Computed values

| formula | system | functional | remark | ECN(O) | average length of bonds to O [Å] |
|---|---|---|---|---|---|
| charge-compensated Y-doped tetragonal Hf0.5Zr0.5O2 (P42/nmc) with Y on 6.25% of cation sites and vacancies on 1.56% of O sites | epitaxially strained to the (111) plane of the polar phase at +2% biaxial strain, in its own lowest-energy orientation, single Hf15Zr15Y2O63 SQS | r²SCAN+rVV10 | the tetragonal cell is distorted, and is tetragonal only on average | 3.3 | 2.147 |
| monoclinic (P21/c) Hf0.5Zr0.5O2 with Ca on 3.12% of the cation sites and compensating vacancies on 1.56% of the O sites | clamped to the polar phase's (111) plane at +1% biaxial strain, in its own lowest orientation, one quasi-random Zr16Hf15CaO63 cell | r²SCAN+rVV10 | - | 3.4 | 2.124 |
| zinc blende AlN with Ca on 8.33% of the cation sites and O on 8.33% of the anion sites | stress-free, one quasi-random Al44Ca4N44O4 cell | r²SCAN+rVV10 | - | 3.0 | 1.883 |
| wurtzite-type GaN doped with beryllium on 8.33% of the cation sites and oxygen on 8.33% of the anion sites | unstressed, disorder represented by a single Ga44Be4N44O4 quasirandom cell | r²SCAN+rVV10 | - | 3.7 | 1.958 |